Calculated properties

Within r2SCAN+rVV10, rhombohedral Ba3Ca3AsP5 (R3) (remark: doubtful: it includes the strain energy of another functional's geometry) is found to have an excess enthalpy over a mechanical mixture of P-6m2 BaCaAs2 and P-6m2 BaCaP2 of 3.799 meV/atom.